Relaxed structures from a DFT study of the gas-phase ligand exchange MoF5 + AlH(CH3)2 → MoHF4 + Al(CH3)2F

They can include metastable forms and fragments. Learned potentials proposed many of the starting structures.

The products' complex (1 Al, 2 C, 5 F, 7 H and 1 Mo atoms, doublet), relaxed in ωB97X-D3(BJ):
16
pbc="F F F"
Mo -2.121 0.129 -0.889
F -2.249 -1.634 -0.531
F -1.911 1.921 -0.872
F -0.994 0.188 0.83
F -0.015 -0.135 -1.41
F -2.882 0.049 -2.555
Al 0.76 -0.053 0.233
C 1.325 -1.825 0.781
H 0.556 -2.584 0.564
H 2.25 -2.136 0.266
H 1.532 -1.866 1.864
C 1.687 1.637 0.432
H 1.925 1.849 1.489
H 2.643 1.644 -0.119
H 1.085 2.481 0.055
H -3.591 0.335 -0.139

The products' complex (1 Al, 2 C, 5 F, 7 H and 1 Mo atoms, doublet), relaxed in ωB97X-V:
16
pbc="F F F"
Mo -2.125 0.129 -0.892
F -2.25 -1.634 -0.535
F -1.915 1.919 -0.873
F -0.998 0.186 0.826
F -0.028 -0.132 -1.402
F -2.884 0.051 -2.556
Al 0.761 -0.053 0.238
C 1.33 -1.827 0.781
H 0.56 -2.589 0.566
H 2.252 -2.139 0.261
H 1.543 -1.873 1.864
C 1.689 1.641 0.434
H 1.928 1.855 1.491
H 2.646 1.649 -0.117
H 1.087 2.486 0.057
H -3.596 0.331 -0.142

The reactants' complex (1 Al, 2 C, 5 F, 7 H and 1 Mo atoms, doublet), relaxed in ωB97X-D3(BJ):
16
pbc="F F F"
Mo 1.339 1.365 0.208
F 1.661 2.779 -0.894
F 0.753 2.607 1.48
F 2.768 0.777 1.156
F 0.698 -0.372 1.409
F 1.609 0.263 -1.289
Al -0.769 -1.039 0.777
C -0.526 -2.357 -0.61
H -0.3 -3.345 -0.172
H 0.308 -2.088 -1.277
H -1.435 -2.479 -1.222
C -0.758 1.138 -0.217
H -1.073 0.307 -0.882
H -1.435 1.309 0.634
H -0.862 2.019 -0.873
H -1.976 -0.885 1.773
